With LAK with a full core hole on r²SCAN geometries, we obtain for an O atom (neighbours Ga at 1.84 Å (which has 4 O), In at 2.11 Å (6 O), In at 2.14 Å (5 O); 2.73 Å from the defect) at an O vacancy (charge 0; the missing O was bonded to 1 In and 2 Ga; nearest metals In at 1.7 Å, Ga at 1.8 Å, Ga at 2.6 Å, Ga at 3.1 Å and In at 3.8 Å) in a-InGaZnO (In:Ga:Zn = 3:2:1) (remark: such values missed their lab check; a learned potential made the glass) a shift in the O K-edge absorption threshold with respect to the same atom without the defect of 0.09 eV and an E_centroid(with defect) − E_centroid(without defect) for the same atom's O K-edge absorption of -0.13 eV.